With HSE, we obtain for La migration by the interstitial mechanism in TiO2 (space group I41/amd) (anatase, charge +3) an Em in the (0 0 1) plane of 1.71 eV.

With r²SCAN, we obtain for V_Sr migration in SrF2 (fluorite-type, charge state -2) (remark: not checked against measurements) a single-hop diffusion barrier at the shortest hop distance of 4.09 Å of 2.23 eV.

Calculations on Ga diffusing interstitially in Si (diamond-cubic, charge state +1) with RPA+ on r2SCAN's orbitals (remark: r2SCAN's gap at that k-point is only 0.32 eV in one structure, and the RPA is unsure at small gaps) yield a three-dimensional diffusion barrier of 1.30 eV.

Calculations on Ag diffusing interstitially in Ag2GeS3 (space group Cmc21) (ion charge: 1, path: the easiest) with r2SCAN on a learned potential's paths yield an Em of 0.06 eV.

Calculations on Sb migration by the interstitial mechanism in In2O3 (bixbyite, charge +5) with r²SCAN (remark: In r2SCAN a form with the displaced host atom further from the guest, or the host further rearranged, lies up to 1.4 eV below the lowest compact form; this method missed its lab check) yield a three-dimensional diffusion barrier of 1.81 eV.

With r2SCAN on a learned potential's paths, we obtain for V_N migration in AlTiN2 (space group P4/mmm) (path: the easiest) an Em of 2.62 eV.

With r²SCAN, we obtain for B migration by the interstitial mechanism in Si3N4 (space group P63/m) (β-phase, charge -1) a migration barrier along [0 0 1] of 0.86 eV and an upper limit on E_mig for 3D diffusion of 1.78 eV.

Calculations on V_Pb migration in PbZrO3 (space group Pbam) (ion charge: 2, path: the easiest) with r2SCAN on a learned potential's paths yield an Em of 2.86 eV.

Calculations on V_Ca migration in CaBiO2Cl (space group P21/m) (ion charge: 2, path: the easiest) with HSE06 on a learned potential's paths yield an Em of 1.35 eV.

With HSE, we obtain for Sb diffusing interstitially in WSe2 (space group P63/mmc) (bulk 2H, charge state 0, unpaired electrons: 1) (remark: r2SCAN's barrier changed by -0.13 eV from the smaller supercell to the larger, so it may not be converged in the cell's size) an Em in the (0 0 1) plane of 0.50 eV.

Calculations on Br diffusing interstitially in ZnO (wurtzite, charge state -1) with RPA+ on r2SCAN's orbitals (remark: this method missed its lab check) yield a three-dimensional diffusion barrier of 0.85 eV.

Calculations on In diffusing interstitially in HfO2 (polar orthorhombic, charge state +3) with r²SCAN (remark: r2SCAN's barrier changed by +0.53 eV from the smaller supercell to the larger, so it may not be converged in the cell's size; this method missed its lab check) yield a migration barrier along [0 0 1] of 2.17 eV.

Calculations on He diffusing interstitially in ZnSe (zinc-blende, charge state 0) with RPA+ on r2SCAN's orbitals (remark: this method missed its lab check) yield a three-dimensional diffusion barrier of 0.65 eV.

With r²SCAN, we obtain for P diffusing interstitially in HfSiO4 (space group I41/amd) (zircon-type, charge state +5) (remark: r2SCAN's barrier changed by -0.31 eV from the smaller supercell to the larger, so it may not be converged in the cell's size; In r2SCAN a form with the displaced host atom further from the guest, or the host further rearranged, lies up to 0.6 eV below the lowest compact form) a migration barrier along [0 0 1] of 1.45 eV and an upper limit on E_mig for 3D diffusion of 1.60 eV.

Calculations on B diffusing interstitially in Ti (space group P63/mmc) (hcp) with r²SCAN yield an Em in the (0 0 1) plane of 1.26 eV and an upper limit on E_mig for 3D diffusion of 1.34 eV.

With r²SCAN, we obtain for diffusion of the Ge_Sn-V_Sn complex in SnO2 (space group P42/mnm) (rutile, charge state -4) (remark: r2SCAN's barrier changed by -0.31 eV from the smaller supercell to the larger, so it may not be converged in the cell's size) a three-dimensional migration energy of 2.58 eV and a highest saddle-point energy for solute jumps of 2.58 eV.

Calculations on O diffusing interstitially in anti-CdI2-type Ti2O (path: the easiest) with r2SCAN on a learned potential's paths yield an Em of 1.76 eV.

With RPA+ on r2SCAN's orbitals, we obtain for H diffusing interstitially in La2O3 (hexagonal, charge state +1) (remark: this method missed its lab check) an Em in the (0 0 1) plane of 0.50 eV.

With HSE, we obtain for Na diffusing interstitially in SrTiO3 (space group I4/mcm) (tetragonal, charge state +1) a three-dimensional migration energy of 0.92 eV.

With RPA+ on r2SCAN's orbitals, we obtain for Hf diffusing interstitially in InP (zinc-blende, charge state +4) a three-dimensional diffusion barrier of 2.50 eV.

With HSE06 on a learned potential's paths, we obtain for V_N migration in MgGa2SnN4 (space group I-42m) (ion charge: -3, path: the easiest) an Em of 1.29 eV.

Calculations on Au diffusing interstitially in Al2O3 (corundum, charge state +1) with RPA+ on HSE06's orbitals (remark: this method missed its lab check) yield a three-dimensional diffusion barrier of 1.42 eV.

Calculations on Cl diffusing interstitially in BN (zinc-blende, charge state -1) with RPA+ on r2SCAN's orbitals (remark: The final single points moved r2SCAN's barrier by +0.13 eV, so it depends on the k-points, or on which electronic state a run finds; At the highest saddle the closed shell isn't the lowest electronic state; If the spin changes on the way, to 2 unpaired electrons, the barrier in r2SCAN in the smaller cell could be as low as 2.69 eV; this method missed its lab check) yield a three-dimensional diffusion barrier of 2.96 eV.

Calculations on Zn migration by the interstitial mechanism in WS2 (space group P63/mmc) (bulk 2H, charge +2) with HSE yield an Em in the (0 0 1) plane of 0.50 eV.